| Compound | Symmetry | Theory | Bulk modulus [GPa] |
|---|---|---|---|
| CaLuSi2 | Amm2, #38 | PET-OMat-S (machine-learned potential) | 73 |
| LiAgMoO4 | I-4 | PBEsol | 39 |
| BeCu2ZrS4 | I-42m, #121 | SevenNet-0 (machine-learned potential) | 80 |
| FePt5Zn4 | P4/mmm, #123 | rVV10 | 171 |